DFT-r2SCAN predicts that B incorporated on the C sublattice complexed with a C interstitial (B_C–Cᵢ) in 4H-silicon carbide (4H structure, charge state -1, at the carbon site coordinated by 4 silicon atoms at 1.89 Å) (remark: such values missed their lab check) has an initial-state C 1s binding-energy shift from the perfect crystal (one atom 0.7 Å from the defect's centre) of -1.79 eV, an initial-state C 1s binding-energy shift from the perfect crystal (one atom 2.9 Å from the defect's centre) of -0.65 eV, an initial-state C 1s binding-energy shift from the perfect crystal (mean over 2 atoms 3.0 Å from the defect's centre) of -0.94 eV, an initial-state C 1s binding-energy shift from the perfect crystal (one atom 3.1 Å from the defect's centre) of -0.42 eV, an initial-state C 1s binding-energy shift from the perfect crystal (one atom 3.2 Å from the defect's centre, the lower in value of 2 sorts there) of -0.45 eV and an initial-state C 1s binding-energy shift from the perfect crystal (one atom 3.2 Å from the defect's centre, the higher in value of 2 sorts there) of -0.39 eV.
DFT-r2SCAN predicts that a Ge substitutional complexed with a N substitutional (GeC–NC) in diamond (carbon) (charge state -1) (remark: such values missed their lab check) has an initial-state C 1s binding-energy shift from the perfect crystal (mean over 2 atoms 2.8 Å from the defect's centre) of -1.29 eV, an initial-state C 1s binding-energy shift from the perfect crystal (one atom 2.9 Å from the defect's centre) of -0.86 eV, an initial-state C 1s binding-energy shift from the perfect crystal (mean over 2 atoms 3.0 Å from the defect's centre, the lower in value of 2 sorts there) of -0.80 eV, an initial-state C 1s binding-energy shift from the perfect crystal (one atom 3.0 Å from the defect's centre, the higher in value of 2 sorts there) of -0.64 eV, an initial-state C 1s binding-energy shift from the perfect crystal (one atom 3.1 Å from the defect's centre) of -1.09 eV and an initial-state C 1s binding-energy shift from the perfect crystal (one atom 4.2 Å from the defect's centre) of -1.07 eV.